Calculated properties

Task: estimate the r²SCAN result for H trapped at a vacancy of Ta in TaB2 in P6/mmm (H next to 1 B) (remark: the real crystal is probably full of vacancies, unlike this ideal one).
Answer: shortest hydrogen-boron distance 1.35 Å, H distance to the closest unrelaxed B site (occupied sites only) 1.41 Å and off-centre distance of H from the nearest Ta vacancy site 1.5 Å

Q: What does r²SCAN give for one H atom captured by the B monovacancy in hexagonal TiB₂ in P6/mmm (H next to 1 B)?
A: The shortest hydrogen-boron distance is 1.30 Å and the off-centre distance of hydrogen from the closest ideal boron site (vacated) is 0.66 Å.